Computed values

compound, case, theory, remark, out-of-plane polar cation-anion offset in cation plane 2 [Å], out-of-plane polar cation-anion offset in cation plane 3 [Å], out-of-plane polar cation-anion offset in cation plane 4 [Å], out-of-plane polar cation-anion offset in cation plane 5 [Å], out-of-plane polar cation-anion offset in cation plane 6 [Å], out-of-plane polar cation-anion offset in cation plane 7 [Å]
ferroelectric o-phase (Pca21) ZrO2 (001) layer between two grounded Ti-terminated TiN (111) contacts, "8 cation planes thick, rock-salt TiN strained to fit the film, abrupt single-domain model, polarization counted from cubic fluorite, polarized from bottom to top, with one O moved from the film's outermost layer into the electrode at the bottom interface, one per 80 Å², neutral cell, planes counted from the interface that the polarization points away from", r²SCAN+rVV10, not checked against measurements; an electrode reconstructed; the defect may be spread over several sites, 0.24, 0.25, 0.25, 0.25, 0.24, 0.23
short-circuited Mo(110)/Hf0.5Zr0.5O2(001)/Mo(110) capacitor with a polar Pca2_1 film, "8 cation planes thick, ordered alloy, bcc Mo strained to fit the film, abrupt single-domain model, polarization counted from cubic fluorite, polarized from bottom to top, with one added O atom in the bottom electrode, one per 79 Å², neutral cell, planes counted from the interface that the polarization points away from", r²SCAN+rVV10, not checked against measurements, 0.31, 0.29, 0.29, 0.30, 0.30, 0.29
ferroelectric o-phase (Pca21) Hf0.5Zr0.5O2 (001) layer between two grounded Ti-terminated TiN (111) contacts, "8 cation planes thick, ordered alloy, rock-salt TiN strained to fit the film, abrupt single-domain model, polarization counted from cubic fluorite, with 1/2 O removed and 1/2 F added for each outermost cation at its top interface, polarized toward the top interface, planes counted from the interface that the polarization points away from", r²SCAN+rVV10, not checked against measurements, 0.27, 0.28, 0.28, 0.28, 0.28, 0.27
ferroelectric o-phase (Pca21) Hf0.5Zr0.5O2 (001) layer between two grounded O-terminated RuO2 (100) contacts, "8 cation planes thick, ordered alloy, rutile RuO2 strained to fit the film, abrupt single-domain model, polarization counted from cubic fluorite, with 1/2 O added and 1/2 H added for each outermost cation at its top interface, polarized toward the top interface, planes counted from the interface that the polarization points away from", r²SCAN+rVV10, not checked against measurements, 0.28, 0.30, 0.31, 0.32, 0.32, 0.30
a shorted capacitor of polar (Pca21) Hf0.5Zr0.5O2 (001) between Ni(111) electrodes, "8 cation planes thick, ordered alloy, fcc Ni strained to fit the film, abrupt single-domain model, polarization counted from cubic fluorite, planes counted from the interface that the polarization points away from", r²SCAN+rVV10, not checked against measurements, 0.31, 0.32, 0.32, 0.32, 0.33, 0.35
a shorted capacitor of polar (Pca21) Hf0.5Zr0.5O2 (001) between W(110) electrodes, "8 cation planes thick, ordered alloy, bcc W strained to fit the film, abrupt single-domain model, polarization counted from cubic fluorite, with Nb in place of the metal of the electrode's first plane at its top interface, polarized away from the top interface, planes counted from the interface that the polarization points away from", r²SCAN+rVV10, not checked against measurements, 0.31, 0.32, 0.33, 0.33, 0.33, 0.33
a shorted capacitor of polar (Pca21) Hf0.5Zr0.5O2 (001) between RuAl(110) electrodes, "8 cation planes thick, ordered alloy, CsCl-type RuAl strained to fit the film, abrupt single-domain model, polarization counted from cubic fluorite, with 1 O removed for each outermost cation at its top interface, polarized away from the top interface, planes counted from the interface that the polarization points away from", r²SCAN+rVV10, not checked against measurements, 0.28, 0.30, 0.30, 0.30, 0.31, 0.31
short-circuited Ru(0001)/ZrO2(001)/Ru(0001) capacitor with a polar Pca2_1 film, "8 cation planes thick, hcp Ru strained to fit the film, abrupt single-domain model, polarization counted from cubic fluorite, polarized from bottom to top, with one O moved from the film's outermost layer into the electrode at the top interface, one per 80 Å², neutral cell, planes counted from the interface that the polarization points away from", r²SCAN+rVV10, not checked against measurements; the electrode is strained by up to 5.5%, 0.29, 0.30, 0.30, 0.31, 0.31, 0.33